Calculated properties

Calculations on GaAlBi₂ in R3m with PBE yield a single-crystal elastic constant C44 of 18.93 GPa, a Poisson's ratio (Voigt–Reuss–Hill average) of 0.263, an isotropic aggregate V_P of 3.220 km s⁻¹, a transverse sound velocity v_t of the polycrystalline aggregate of 1.827 km s⁻¹ and a Debye temperature from elastic constants of 186.8 K.
With MACE-MPA-0 (machine-learned potential), we obtain for Fe₂Pt₃Ni₃ in P4mm a single-crystal elastic constant C44 of 124.3 GPa, a Poisson's ratio (Voigt–Reuss–Hill average) of 0.311, an isotropic aggregate V_P of 5.081 km s⁻¹, a transverse sound velocity v_t of the polycrystalline aggregate of 2.662 km s⁻¹ and a Debye temperature from elastic constants of 374.9 K.
With SevenNet-0 (machine-learned potential), we obtain for BaSrNb2O6 in P4/mmm a single-crystal elastic constant C44 of 52.86 GPa, a Poisson's ratio (Voigt–Reuss–Hill average) of 0.319, an isotropic aggregate V_P of 6.597 km s⁻¹, a transverse sound velocity v_t of the polycrystalline aggregate of 3.402 km s⁻¹ and a Debye temperature from elastic constants of 470.4 K.
Calculations on MgZnSe₂ in R3m with MACE-MPA-0 (machine-learned potential) yield a single-crystal elastic constant C44 of 17.65 GPa, a Poisson's ratio (Voigt–Reuss–Hill average) of 0.320, an isotropic aggregate V_P of 4.413 km s⁻¹, a transverse sound velocity v_t of the polycrystalline aggregate of 2.269 km s⁻¹ and a Debye temperature from elastic constants of 257.2 K.
With MACE-MPA-0 (machine-learned potential), we obtain for tetragonal LLTO (LiLaTi₂O₆) a single-crystal elastic constant C44 of 72.86 GPa.
In the lab, Ag (Fm-3m) shows a C44 of 46 GPa (cubic, single crystal, 298 K). Calculations on fcc Ag with r2SCAN yield a single-crystal elastic constant C44 of 45.19 GPa.
With PET-OMAD-S (machine-learned potential), we obtain for Al₂Pb in I4/mmm (remark: doubtful: it relaxed to a cell whose proportions differ from the given one's by over 8%) a single-crystal elastic constant C44 of 11.86 GPa, a Poisson's ratio (Voigt–Reuss–Hill average) of 0.409, an isotropic aggregate V_P of 3.216 km s⁻¹, a transverse sound velocity v_t of the polycrystalline aggregate of 1.261 km s⁻¹ and a Debye temperature from elastic constants of 152.5 K.
With PBE, we obtain for L12 NiPt3 in Pm-3m a single-crystal elastic constant C44 of 120.5 GPa, a largest single-site spin moment (m_max) of 0.781 Bohr magnetons, a Poisson's ratio (Voigt–Reuss–Hill average) of 0.341, an isotropic aggregate V_P of 4.503 km s⁻¹, a transverse sound velocity v_t of the polycrystalline aggregate of 2.211 km s⁻¹ and a Debye temperature from elastic constants of 302.7 K.
Calculations on SrMg₂CO in P3m1 with SevenNet-l3i5 (machine-learned potential) yield a single-crystal elastic constant C44 of 37.16 GPa.
Calculations on Ru₂Co₂Ni in R3m with SevenNet-l3i5 (machine-learned potential) yield a single-crystal elastic constant C44 of 66.48 GPa, a Poisson's ratio (Voigt–Reuss–Hill average) of 0.298, an isotropic aggregate V_P of 5.134 km s⁻¹, a transverse sound velocity v_t of the polycrystalline aggregate of 2.756 km s⁻¹ and a Debye temperature from elastic constants of 395.3 K.
With PET-OMat-S (machine-learned potential), we obtain for WCrN in P4/nmm a single-crystal elastic constant C44 of 103.5 GPa.
Calculations on MgNi₄PbSi₂ in P-6m2 with SevenNet-0 (machine-learned potential) (remark: doubtful: it relaxed to a cell whose proportions differ from the given one's by over 8%) yield a single-crystal elastic constant C44 of 21.19 GPa, a Poisson's ratio (Voigt–Reuss–Hill average) of 0.343, an isotropic aggregate V_P of 4.068 km s⁻¹, a transverse sound velocity v_t of the polycrystalline aggregate of 1.989 km s⁻¹ and a Debye temperature from elastic constants of 271.8 K.